1. disordered RuO$_{2}$ layer on Ru(0001), with 3.8 OH per nm² (a model of ruthenium's native oxide), reaction O-H* + Ru(EtCp)2 → O-Ru(EtCp)* + EtCpH (Ru(EtCp)2 = bis(ethylcyclopentadienyl)ruthenium) at a full inhibitor layer of butanethiol (bound by BuSH + OH* → C4H9S* + H2O; 3.8 per nm²), less one molecule per cell,, 1.57 nm² supercell: r2SCAN+rVV10 (remark: a spectator ligand has slipped on or left its metal; an unconfirmed saddle; one patch of a glass that a learned potential made; the reference layer relaxed to a lower form) Bader charge of the reacting H atom at the transition state 0.19 e, Bader charge of the reacting Ru atom at the transition state 0.89 e, Bader charge of the reacting C atom at the transition state -0.12 e
2. OH-terminated monoclinic HfO$_{2}$($\bar{1}$11) (2.3 terminal and 2.3 bridging OH nm⁻²), reaction OH* + BuSH → SBu* + H2O (BuSH = butanethiol), 1.31 nm² surface unit cell, gas-phase pressure of 10 Pa: transition-state theory on r2SCAN+rVV10 (remark: this method missed its lab check on sticking probabilities; a lower path may exist; with estimated vibrations) base-10 logarithm of the per-site net rate in s⁻¹ at 150 °C, assuming no competing reactions 1.7, base-10 logarithm of the per-site net rate in s⁻¹ at 250 °C, assuming no competing reactions 2.1, base-10 logarithm of the per-site net rate in s⁻¹ at 350 °C, assuming no competing reactions 2.1, base-10 logarithm of the per-site net rate in s⁻¹ at 450 °C, assuming no competing reactions 2.1
3. bare W(110), reaction MoO2Br2 → MoO2Br* + Br* at a full inhibitor layer of (dimethylamino)trimethylsilane (bound by SiMe3(NMe2) → SiC5H14N* + ½ H2; 2.0 per nm²), 1.48 nm² cell, gas at 10 Pa: transition-state theory on optB88-vdW//r2SCAN+rVV10 (remark: not checked against measurements; a higher saddle may lie on the way; with estimated vibrations) Arrhenius activation energy of the reaction from the adsorbed state at 400 °C 0.43 eV, log10[k(400 °C)/s⁻¹] for the adsorbed precursor state reacting 10.0, log10(k_−1/s⁻¹) for the reverse step at 400 °C 11.6, log10 of the forward turnover frequency in s⁻¹ at 400 °C, neglecting the reverse reaction 4.1
4. Si(100)-(2×1), with one H on each dimer atom, reaction Si-H* + Hf(OiPr)4 → Si-Hf(OiPr)3* + iPrOH (Hf(OiPr)4 = tetraisopropoxohafnium), 2.36 nm² cell, gas at 10 Pa: transition-state theory on ωB97M-V//r2SCAN+rVV10 (remark: r2SCAN+rVV10 missed its lab check on sticking probabilities; with estimated vibrations) log10[k(250 °C)/s⁻¹] for the adsorbed precursor state reacting 0.3
5. amorphous MoO$_{3}$ with an OH density of 4.1 nm⁻², as a model of native Mo oxide, reaction [C2H3O2]* + Ru(EtCp)2 → EtCp* + [C2H3O2]Ru(EtCp)* (Ru(EtCp)2 = bis(ethylcyclopentadienyl)ruthenium) at a full inhibitor layer of acetic acid (bound by AcOH + OH* → C2H3O2* + H2O; 4.1 per nm²), less one molecule per cell,, 1.46 nm² supercell: rev-vdW-DF2//r2SCAN+rVV10 (remark: not checked against measurements; a structure isn't fully relaxed; one patch of a glass that a learned potential made; the reference layer relaxed to a lower form) E(adsorbed products) − E(separated reactants) 1.25 eV
6. amorphous SiO$_{2}$ with 4.1 OH/nm², reaction O-H* + Ru(acac)2(CO)2 → O-Ru(acac)(CO)2* + Hacac (Ru(acac)2(CO)2 = bis(acetylacetonato)dicarbonylruthenium) at a full inhibitor layer of bis(dimethylamino)dimethylsilane (bound by SiMe2(NMe2)2 + H* → SiC4H12N* + C2H7N; 2.1 per nm²), 1.45 nm² supercell: ωB97M-V//r2SCAN+rVV10 (remark: not checked against measurements; one patch of a glass that a learned potential made; the slab has a lower form; the top may be a constrained point on the way into the layer) E$_{TS}$ relative to the separated reactants 0.78 eV, transition-state energy difference between the inhibited and uninhibited surfaces (inhibited − uninhibited, each at its best site) 1.01 eV
7. TiN(111) having a complete layer of O at the next N positions with H on one O in three, as against amorphous SiO$_{2}$ with 4.1 OH/nm², initial uptake of tetraisopropoxohafnium with no inhibitor, at 10 Pa precursor: transition-state theory on rev-vdW-DF2//r2SCAN+rVV10 (no better than guessing on published processes) (remark: this method missed its lab check on sticking probabilities; first steps on ideal surfaces, not a film's selectivity; one patch of a glass that a learned potential made; the slab has a lower form; this approach missed its lab check on selectivity; uptake on oxidised TiN may be too high) log10 of the uptake rate ratio, surface-oxidized TiN versus SiO$_{2}$, 150 °C 0.0, log10 of the uptake rate ratio, surface-oxidized TiN versus SiO$_{2}$, 250 °C 0.0, log10 of the uptake rate ratio, surface-oxidized TiN versus SiO$_{2}$, 350 °C 0.2
8. hydroxylated (0001) surface of hexagonal La$_{2}$O$_{3}$ with 10.0 OH groups per nm², reaction O-H* + Ru(EtCp)2 → O-Ru(EtCp)* + EtCpH (Ru(EtCp)2 = bis(ethylcyclopentadienyl)ruthenium) at a full inhibitor layer of aniline (bound by aniline + OH* → C6H6N* + H2O; 3.3 per nm²), less one molecule per cell,, 1.20 nm² surface unit cell, gas-phase pressure of 10 Pa: transition-state theory on rev-vdW-DF2//r2SCAN+rVV10 (remark: not checked against measurements; other bonds change too; the slab has a lower form; the surface has many forms, and lower ones may exist; with estimated vibrations) log10(k_−1/s⁻¹) for the reverse step at 250 °C 10.8
9. bare TiN(100) surface, reaction Ru(chd)(CO)3 → Ru(chd)(CO)2* + CO* (Ru(chd)(CO)3 = tricarbonyl(1,3-cyclohexadiene)ruthenium) at a full inhibitor layer of 3-hexyne (bound by hexyne → C6H9* + ½ H2; 2.8 per nm²), less one molecule per cell,, 1.78 nm² supercell: rev-vdW-DF2//r2SCAN+rVV10 (remark: not checked against measurements) E(adsorbed products) − E(separated reactants) 0.17 eV
10. bare TiC(100) surface, MoOCl4 adsorbed, 1.21 nm² surface unit cell, gas-phase pressure of 10 Pa: transition-state theory on optB88-vdW//r2SCAN+rVV10 (remark: not checked against measurements) log10 θ$_{mol}$,eq (fractional, non-reactive) at 250 °C 0.0
11. clean Ru(0001), H2O adsorbed on a full inhibitor layer of 2,2,6,6-tetramethyl-3,5-heptanedione (enol) (bound by Hthd → C11H19O2* + ½ H2; 1.9 per nm²), 1.57 nm² supercell: transition-state theory on r2SCAN+rVV10 (remark: this method missed its lab check on layers' densities and losses; the reference surface relaxed to a lower form) Arrhenius desorption activation energy of the intact molecule at 250 °C 1.28 eV, log10 of the prefactor of molecular desorption in s⁻¹ at 250 °C 16.9, log10[k$_{des}$,mol (s⁻¹)] at 150 °C 1.7, log10[k$_{des}$,mol (s⁻¹)] at 250 °C 4.6, log10[k$_{des}$,mol (s⁻¹)] at 350 °C 6.6, log10[k$_{des}$,mol (s⁻¹)] at 450 °C 8.0
12. β-Si3N4(0001) with 6.0 Cl and 6.0 NH per nm², reaction N-H* + RuO4 → N-RuO3(OH)*, 1.50 nm² cell, gas at 10 Pa: transition-state theory on r2SCAN+rVV10 (remark: this method missed its lab check on sticking probabilities; with estimated vibrations) log10 of the pre-exponential factor for the reaction from the adsorbed state in s⁻¹ at 250 °C 11.4, log10[k(250 °C)/s⁻¹] for the adsorbed precursor state reacting -17.6
13. bare NiAl(110) surface, reaction Ru(EtCp)2 → C14H17Ru* + H* (by C-H scission; Ru(EtCp)2 = bis(ethylcyclopentadienyl)ruthenium) at a full inhibitor layer of butanethiol (bound by BuSH → C4H9S* + ½ H2; 6.5 per nm²), 0.92 nm² supercell: optB88-vdW//r2SCAN+rVV10 (remark: not checked against measurements; a surface atom is drawn up, over an unknown barrier; an inhibitor lifts off the surface, over an unknown barrier; from a constrained structure, not a true saddle; includes a rearrangement of the surface; its electronic state is in doubt) E$_{TS}$ relative to the separated reactants 2.23 eV, transition-state energy difference between the inhibited and uninhibited surfaces (inhibited − uninhibited, each at its best site) 2.28 eV
14. hydroxylated (0001) surface of wurtzite ZnO with 5.6 bridging OH groups per nm², reaction Ru(dmbd)(CO)3 → Ru(dmbd)(CO)2* + CO (Ru(dmbd)(CO)3 = tricarbonyl(2,3-dimethylbutadiene)ruthenium), 1.08 nm² supercell: r2SCAN+rVV10 (remark: the polar slab has an unscreened field) Ru-O distance of the bond formed in the reaction, in the product geometry 2.20 angstrom
15. clean Cu(111), bis(2,4-dimethylpentadienyl)ruthenium adsorbed on a full inhibitor layer of butanethiol (bound by BuSH → C4H9S* + ½ H2; 6.1 per nm²), less one molecule per cell,, 1.48 nm² supercell: transition-state theory on optB88-vdW//r2SCAN+rVV10 (remark: not checked against measurements; with estimated vibrations) log10[k$_{des}$,mol (s⁻¹)] at 150 °C 10.4, log10[k$_{des}$,mol (s⁻¹)] at 250 °C 12.1
16. Cu2O(100) with 5.6 bridging OH per nm² (a model of copper's native oxide), carrying the product of O-H* + Ru(EtCp)(NC4H4) → O-Ru(EtCp)* + pyrrole, reaction Ru(EtCp)* + H2 → RuH(EtCp)* + H* (with that H on an atom that held the fragment), 1.43 nm² supercell: r2SCAN+rVV10 (remark: the precursor's own reaction is doubtful) H–O separation at the saddle point for the bond that forms 1.24 angstrom, Ru–H separation at the saddle point for the bond that forms 1.77 angstrom, H-H separation in the transition state, bond broken in the reaction 1.07 angstrom, lower bound on the saddle-point imaginary frequency 1192 cm⁻¹
17. Mo(110) with a (2×1) array of threefold-coordinated O adatoms at a coverage of 0.5 ML, MoO2Cl2 adsorbed on a full inhibitor layer of aniline (bound by aniline → C6H6N* + ½ H2; 3.9 per nm²), less one molecule per cell,, 1.82 nm² supercell: r2SCAN+rVV10 (remark: not checked against measurements) adsorption energy for molecular (undissociated) adsorption, negative if favorable -2.12 eV
18. Si0.5Ge0.5(100), with OH on each dimer's Si and H on its Ge, on alternate sides of the row, HfCl4 adsorbed on a full inhibitor layer of (dimethylamino)trimethylsilane (bound by SiMe3(NMe2) + H* → SiC3H9* + C2H7N; 3.3 per nm²), 1.22 nm² cell, gas at 10 Pa: transition-state theory on rev-vdW-DF2//r2SCAN+rVV10 (remark: not checked against measurements; one random arrangement of the alloy; with estimated vibrations) log10 θ$_{mol}$,eq (fractional, non-reactive) at 250 °C -10.6
19. amorphous Al2O3 with 7.2 OH per nm², carrying the product of O-H* + Mo(PhEt)2 → O-Mo(PhEt)(PhEt·H)*, reaction Mo(PhEt)(PhEt·H)* + H2 → MoH(PhEt)* + PhEt·H2, 2.22 nm² cell: rev-vdW-DF2//r2SCAN+rVV10 (remark: not checked against measurements; a lower path may exist; a spin crossing wasn't calculated; a structure isn't fully relaxed; an unconfirmed saddle; its electronic state is in doubt; one patch of a glass that a learned potential made; the saddle may be that of another motion; the slab has a lower form) activation energy from the adsorbed state 1.36 eV, E$_{TS}$ relative to the separated reactants 1.30 eV
20. clean Co(0001), reaction HfCl4 → HfCl3* + Cl* at a full inhibitor layer of butylphosphonic acid (bound by BuPO3H2 → PC4H10O3* + ½ H2; 5.4 per nm²), less one molecule per cell,, 1.47 nm² surface unit cell, gas-phase pressure of 10 Pa: transition-state theory on rev-vdW-DF2//r2SCAN+rVV10 (remark: not checked against measurements; from a constrained structure, not a true saddle; the inhibitors move aside, over an unknown barrier; the product can fall back, so it assumes a further step that takes 1 s; the top may be a constrained point on the way into the layer; with estimated vibrations) base-10 logarithm of the per-site net rate in s⁻¹ at 150 °C, assuming no competing reactions -6.5, base-10 logarithm of the per-site net rate in s⁻¹ at 250 °C, assuming no competing reactions -7.6, base-10 logarithm of the per-site net rate in s⁻¹ at 350 °C, assuming no competing reactions -8.4
21. amorphous Ta2O5 with 4.7 OH per nm², reaction SiMe3(NMe2) → SiMe3* + NMe2* (SiMe3(NMe2) = (dimethylamino)trimethylsilane), 1.27 nm² cell, gas at 10 Pa: transition-state theory on r2SCAN+rVV10 (remark: this method missed its lab check on sticking probabilities; one patch of a glass that a learned potential made; the slab has a lower form; with estimated vibrations) log10 of the pre-exponential factor for the reaction from the adsorbed state in s⁻¹ at 250 °C 12.8, log10[k(250 °C)/s⁻¹] for the adsorbed precursor state reacting 4.3
22. wurtzite CoO(0001) with 5.7 bridging OH per nm² (a model of cobalt's native oxide), carrying the product of Ru(dmbd)(CO)3 → Ru(dmbd)(CO)2* + CO, reaction Ru(dmbd)(CO)2* + H2 → Ru(dmbd)(CO)(H2)* + CO, 1.40 nm² supercell: HSE06-D3(BJ)//r2SCAN+rVV10 (remark: not checked against measurements; a higher saddle may lie on the way; a lower path may exist; other bonds change too; the ligand could probably leave far faster unaided) activation energy from the adsorbed state 1.92 eV, E$_{TS}$ relative to the separated reactants 1.79 eV
23. rutile SnO$_{2}$(110) with 4.7 nm⁻² terminal OH and 4.7 nm⁻² bridging OH, reaction O-H* + MoF6 → O-MoF5* + HF, 1.29 nm² surface unit cell, gas-phase pressure of 10 Pa: transition-state theory on HSE06-D3(BJ)//r2SCAN+rVV10 (remark: r2SCAN+rVV10 missed its lab check on sticking probabilities; a lower path may exist; a proton moves first, over the path's highest saddle; includes a surface proton's move; other bonds change too; sensitive to the slab's thickness) Arrhenius activation energy of the reaction from the adsorbed state at 250 °C 0.21 eV, log10[k(250 °C)/s⁻¹] for the adsorbed precursor state reacting 11.5
24. β-Mo$_{2}$N-type W$_{2}$N(001), tetragonal, bare, reaction Hf(NMe2)4 → C8H23HfN4* + H* (by C-H scission, on the surface's metal atoms; Hf(NMe2)4 = tetrakis(dimethylamido)hafnium), 1.46 nm² supercell: RPBE//r2SCAN+rVV10 (remark: not checked against measurements; its electronic state is in doubt; the slab has a lower form) reaction energy with the products still adsorbed and the surface annealed, referenced to the separated reactants -1.23 eV
25. a-WO$_{3}$ surface (4.1 OH nm⁻²) representing the native oxide of tungsten, H2O adsorbed on a full inhibitor layer of trimethoxy(propyl)silane (bound by Si(nPr)(OMe)3 + H* → SiC5H13O2* + CH4O; 2.0 per nm²), 1.46 nm² surface unit cell, gas-phase pressure of 10 Pa: transition-state theory on HSE06-D3(BJ)//r2SCAN+rVV10 (remark: r2SCAN+rVV10 missed its lab check on layers' densities and losses; one patch of a glass that a learned potential made) log10 θ$_{mol}$,eq (fractional, non-reactive) at 250 °C -8.4
26. bare Ir(111), inhibitor layer of (dimethylamino)trimethylsilane (bound by SiMe3(NMe2) → SiC5H14N* + ½ H2), 1.59 nm² cell: r2SCAN+rVV10 (remark: this method missed its lab check on layers' densities and losses) incremental reaction energy per molecule from 0 to 0.6 molecules per nm² -1.41 eV
27. dimerized Ge(100)-(2×1) surface saturated with one H atom per dimer atom, reaction Ge-H* + Ru(EtCp)2 → Ge-Ru(EtCp)* + EtCpH (Ru(EtCp)2 = bis(ethylcyclopentadienyl)ruthenium), 1.28 nm² supercell: r2SCAN+rVV10 (remark: not checked against measurements) E(adsorbed products) − E(separated reactants) 0.64 eV, reaction energy from the separated reactants to the separated products 1.89 eV, gaseous product desorption energy 1.25 eV
28. clean Pt(111), reaction C4H7O* → C4H6O + H* at a full inhibitor layer of butanal (bound by butanal → C4H7O* + ½ H2; 5.4 per nm²), 1.67 nm² supercell: rev-vdW-DF2//r2SCAN+rVV10 (remark: r2SCAN+rVV10 missed its lab check on layers' densities and losses; the reference surface relaxed to a lower form) activation energy 1.04 eV, reaction energy excluding product desorption 0.38 eV